Task: estimate the r2SCAN-D4//ωB97X-D3(BJ) result for the gas-phase dissociative electron attachment e⁻ + RhH(PF3) → Rh(PF3) + H⁻ (remark: not checked against measurements).
Answer: thermodynamic threshold energy at 0 K 2.20 eV

Q: What does HSE06 on r2SCAN geometries give for an O atom (bonded to 2 In and 1 Zn; to 1 In, 1 Ga and 1 Zn without the defect; 2.08 Å from the defect) at interstitial H (charge -1; as a hydroxyl; nearest metals Ga at 2.3 Å, In at 2.7 Å, In at 2.7 Å, Zn at 3.1 Å and In at 3.2 Å) in non-crystalline In–Ga–Zn oxide with [In]:[Ga]:[Zn] = 3:1:2 (remark: such values missed their lab check; a learned potential made the glass; metals trap two of the electrons, and in HSE06 such forms are almost never as stable as charge +1; includes a lasting rearrangement of the glass)?
A: The nuclear quadrupole coupling constant C_Q of ¹⁷O is 4.65 MHz.